rhombohedral Gd4Si3S12 (space group No. 161)
functional: r2SCAN meta-GGA
mean Bader atomic volume of gadolinium: 16.9 Å^3
mean Bader atomic volume of silicon: 5.5 Å^3
mean Bader atomic volume of sulfur: 26.9 Å^3

trigonal Li2Ac3OsO9 (space group No. 164)
functional: r2SCAN meta-GGA
atomic volume: 12.6 Å³ per atom